Computed values

[PBE] AuNiPdSn in P3m1, (11-20) surface, 6.0 Å film (remark: doubtful): mean density of states in a window of roughly ±0.2 eV centred on E_F = 0.775 states/eV per atom
[PBE] orthorhombic B4 Mo1 in Immm, (110) face, 10.2 Å thick film: mean density of states in a window of roughly ±0.2 eV centred on E_F = 0.247 states/eV per atom
[PBEsol] monoclinic CoGe in C2/m, (100) surface, 16.9 Å film: mean density of states in a window of roughly ±0.2 eV centred on E_F = 0.639 states/eV per atom
[PBE] Fe2CoCu in Pmmm: mean density of states in a window of roughly ±0.2 eV centred on E_F = 0.819 states/eV per atom, mean carrier speed at the Fermi energy = 3.160 10⁵ m/s, electron spin polarization in an energy window around E_F = -37.90 %, max. atomic spin moment m_s = 2.494 μB
[revPBE] orthorhombic Ni1 Pt1 Si2 in Pmn2_1, (100) face, 10.5 Å thick film: mean density of states in a window of roughly ±0.2 eV centred on E_F = 0.354 states/eV per atom
[LDA] FeB in Cmcm, (001) surface, 7.4 Å film: mean density of states in a window of roughly ±0.2 eV centred on E_F = 0.812 states/eV per atom, electron spin polarization in an energy window around E_F = -62.63 %, max. atomic spin moment m_s = 1.535 μB
[PBE] CuO in P42/mmc, (101) surface, 5.1 Å film: mean density of states in a window of roughly ±0.2 eV centred on E_F = 0.696 states/eV per atom
[r²SCAN+rVV10] monoclinic Pt2 S1 Se3 in P2/m, two-dimensional crystal, 2 monolayers (remark: doubtful): mean density of states in a window of roughly ±0.2 eV centred on E_F = 0.102 states/eV per atom
[PBEsol] tetragonal C2 Nb1 Ta1 in P4/mmm: mean density of states in a window of roughly ±0.2 eV centred on E_F = 0.331 states/eV per atom, mean carrier speed at the Fermi energy = 8.674 10⁵ m/s
[r2SCAN] cubic Co3 Pt1 in Pm-3m: mean density of states in a window of roughly ±0.2 eV centred on E_F = 0.740 states/eV per atom, mean carrier speed at the Fermi energy = 4.000 10⁵ m/s, electron spin polarization in an energy window around E_F = -71.83 %, max. atomic spin moment m_s = 2.026 μB
[PBEsol] monoclinic C5 Hf4 Zr1 in C2/m, (110) face, 12.3 Å thick film: mean density of states in a window of roughly ±0.2 eV centred on E_F = 0.195 states/eV per atom
[r2SCAN] hcp Ag in P63/mmc, (0001) surface, 4.7 Å film: mean density of states in a window of roughly ±0.2 eV centred on E_F = 0.285 states/eV per atom
[PBEsol] monoclinic Mg2 Si2 Zn1 in P2/c, (001) face, 16.7 Å thick film: mean density of states in a window of roughly ±0.2 eV centred on E_F = 0.231 states/eV per atom
[PBE] monoclinic Bi1 Se4 Ta1 in Cm, two-dimensional crystal, 2 monolayers: mean density of states in a window of roughly ±0.2 eV centred on E_F = 0.275 states/eV per atom
[PBE] tetragonal Al2 Ni1 Ta1 in I-4m2, (100) face, 7.5 Å thick film: mean density of states in a window of roughly ±0.2 eV centred on E_F = 0.766 states/eV per atom
[LDA] Al in Fm-3m: mean density of states in a window of roughly ±0.2 eV centred on E_F = 0.415 states/eV per atom, mean carrier speed at the Fermi energy = 14.43 10⁵ m/s
[LDA] cubic Mo1 Ru1 Si1 in F-43m, (110) face, 8.1 Å thick film: mean density of states in a window of roughly ±0.2 eV centred on E_F = 0.750 states/eV per atom
[BLYP] covellite CuS in P6_3/mmc, (0001) face, 13.7 Å thick film: mean density of states in a window of roughly ±0.2 eV centred on E_F = 0.259 states/eV per atom
[PBEsol] TaC, (110) film, about 8 Å thick, with Ti for the outermost Ta: mean density of states in a window of roughly ±0.2 eV centred on E_F = 0.367 states/eV per atom
[r2SCAN] rhombohedral Mo1 Na1 O2 in R-3m, (11-20) face, 8.5 Å thick film: mean density of states in a window of roughly ±0.2 eV centred on E_F = 0.327 states/eV per atom
[PBE] IrCuAl4 in I422, (100) surface, 12.1 Å film: mean density of states in a window of roughly ±0.2 eV centred on E_F = 0.406 states/eV per atom
[r2SCAN] tetragonal Ag1 Cu1 Sn1 in I4/mmm: mean density of states in a window of roughly ±0.2 eV centred on E_F = 0.305 states/eV per atom
[PBE+D3(BJ)] monoclinic Al1 Se2 Te2 V1 in Pm, two-dimensional crystal, 2 monolayers: mean density of states in a window of roughly ±0.2 eV centred on E_F = 0.480 states/eV per atom, max. atomic spin moment m_s = 0.972 μB
[PBEsol] orthorhombic Cs4 F1 P1 in Pmn2_1, (100) face, 5.7 Å thick film (remark: doubtful): mean density of states in a window of roughly ±0.2 eV centred on E_F = 0.433 states/eV per atom